Computed values

Q: What does r²SCAN give for an O atom (bonded to 2 Ga and 1 Zn; 3.65 Å from the defect) at an O vacancy (charge +2; the missing O was bonded to 2 Ga and 1 Zn; nearest metals Zn at 1.9 Å, Ga at 2.1 Å, Ga at 2.7 Å, In at 3.6 Å and Ga at 3.8 Å) in amorphous InGaZnO4 (remark: such values missed their lab check; a learned potential made the glass; includes a lasting rearrangement of the glass)?
A: The ¹⁷O C_Q is 5.07 MHz and the η (EFG) is 0.41.